Computed values

With DD-r2SCAN, we obtain for F on O's site next to interstitial H in HfZrO4 [Pc] (on the O site with 1 Hf + 2 Zr neighbours at a mean 2.11 Å, net spin 0 μB at charge +2 and 1 μB at charge +1) (remark: one charge is never the lowest (negative U); the pair isn't bound at some charges; such values missed their lab check) a vertical defect-to-conduction-band transition energy, initial charge +1 of 1.88 eV.
Calculations on a F–Ba defect pair (F(O)–Ba(Hf)) in monoclinic HfO2 (on the O site with 3 Hf neighbours at a mean 2.08 Å, net spin 1 μB at charge +2 and 0 μB at charge +1) with r2SCAN (remark: one charge would lose its carrier to a band; the host also self-traps holes; such energies were too low in their lab check) yield a vertical photoionisation energy for hole release from charge state +2 of 1.11 eV.
With HSE06, we obtain for Cl on the O site in monoclinic ZrO2 (on the O site with 3 Zr neighbours at a mean 2.09 Å, net spin 0 μB at charge +1 and 1 μB at charge 0) (remark: such energies were too low in their lab check) a vertical defect-to-conduction-band transition energy, initial charge 0 of 1.28 eV.
With DD-r2SCAN, we obtain for a vacancy of Ti in anatase TiO2 [I41/amd] (net spin 1 μB at charge -1 and 0 μB at charge -2, in a metastable form at charge -2) (remark: one charge is never the lowest (negative U); such values missed their lab check) a vertical defect-to-conduction-band transition energy, initial charge -2 of 3.05 eV.